{"compound": "β-Ga2O3", "system": "complex of a lithium dopant on a gallium site and a sulfur dopant on an oxygen site, most stable geometry for each charge state", "method": "HSE06", "remark": "a charge isn't stable at this strain; not checked against measurements", "transition level above the valence band top at -1% strain under uniaxial stress along [100] (0/-2) [eV]": 2.511}